{"compound": "LiAlHO", "space_group": "Cm, No. 8", "method": "r2SCAN+rVV10", "D_calc [g/cc]": 2.20, "energy relative to the most stable decomposition products [meV/atom]": 68, "atomization energy per atom [eV/atom]": 4.22, "Fermi-level density of states [per eV per atom]": 0.04}
{"compound": "GeSbAsSe₅", "space_group": "C2/m, No. 12", "method": "r2SCAN+rVV10", "D_calc [g/cc]": 5.10, "energy relative to the most stable decomposition products [meV/atom]": 16, "atomization energy per atom [eV/atom]": 3.16}
{"compound": "GaAl₂MoTe₆", "space_group": "P1, No. 1", "method": "r2SCAN+rVV10", "D_calc [g/cc]": 5.37, "energy relative to the most stable decomposition products [meV/atom]": 50, "atomization energy per atom [eV/atom]": 3.54, "Fermi-level density of states [per eV per atom]": 0.03}
{"compound": "La2Co2S5", "space_group": "R-3m", "method": "r2SCAN+rVV10", "D_calc [g/cc]": 4.16, "energy relative to the most stable decomposition products [meV/atom]": 268, "atomization energy per atom [eV/atom]": 5.12}
{"compound": "MoSn₃As₆", "space_group": "R-3m, No. 166", "method": "r2SCAN+rVV10", "D_calc [g/cc]": 6.53, "energy relative to the most stable decomposition products [meV/atom]": 172, "atomization energy per atom [eV/atom]": 3.45, "Fermi-level density of states [per eV per atom]": 0.33}
{"compound": "BiNbO₃", "space_group": "Pmma, No. 51", "method": "r2SCAN+rVV10", "D_calc [g/cc]": 7.04, "energy relative to the most stable decomposition products [meV/atom]": 141, "atomization energy per atom [eV/atom]": 5.74, "Fermi-level density of states [per eV per atom]": 0.09}
{"compound": "AgRuO(PO₄)", "space_group": "Pnna, No. 52", "method": "r2SCAN+rVV10", "D_calc [g/cc]": 5.24, "energy relative to the most stable decomposition products [meV/atom]": 29, "atomization energy per atom [eV/atom]": 4.97}
{"compound": "Ti₂Pd₂In", "space_group": "P4/mbm, No. 127", "method": "r2SCAN meta-GGA", "D_calc [g/cc]": 8.30, "energy relative to the most stable decomposition products [meV/atom]": 7, "atomization energy per atom [eV/atom]": 4.53, "Fermi-level density of states [per eV per atom]": 0.75}
{"compound": "molybdenum tetrafluoride", "space_group": "I4/mmm, No. 139", "method": "r2SCAN+U+rVV10", "D_calc [g/cc]": 4.56}
{"compound": "AgPtAuO₂", "space_group": "P2/m, No. 10", "method": "r2SCAN meta-GGA", "D_calc [g/cc]": 12.89, "energy relative to the most stable decomposition products [meV/atom]": 38, "atomization energy per atom [eV/atom]": 3.90, "Fermi-level density of states [per eV per atom]": 0.24}
{"compound": "NiHf2O5", "space_group": "Cmcm", "method": "r2SCAN+U", "D_calc [g/cc]": 9.01, "energy relative to the most stable decomposition products [meV/atom]": 323}
{"compound": "TaCoRu₂", "space_group": "P4/mmm, No. 123", "method": "r2SCAN meta-GGA", "D_calc [g/cc]": 12.90, "energy relative to the most stable decomposition products [meV/atom]": 131, "atomization energy per atom [eV/atom]": 6.46, "Fermi-level density of states [per eV per atom]": 0.83}
{"compound": "Li₃Mn₈Al₅", "space_group": "I4/mmm, No. 139", "method": "r2SCAN meta-GGA", "D_calc [g/cc]": 4.31, "atomization energy per atom [eV/atom]": 3.16, "Fermi-level density of states [per eV per atom]": 0.524}
{"compound": "SrCoO₂F", "space_group": "P2₁/m, No. 11", "method": "r2SCAN+U", "D_calc [g/cc]": 5.19, "energy relative to the most stable decomposition products [meV/atom]": 35}
{"compound": "BaV₂Sb₂", "space_group": "Pnma, No. 62", "method": "r2SCAN meta-GGA", "D_calc [g/cc]": 5.61, "energy relative to the most stable decomposition products [meV/atom]": 174, "atomization energy per atom [eV/atom]": 3.79, "Fermi-level density of states [per eV per atom]": 0.52}
{"compound": "CsBeVS3", "space_group": "C2221", "method": "r2SCAN meta-GGA", "D_calc [g/cc]": 3.00, "energy relative to the most stable decomposition products [meV/atom]": 144, "atomization energy per atom [eV/atom]": 4.20}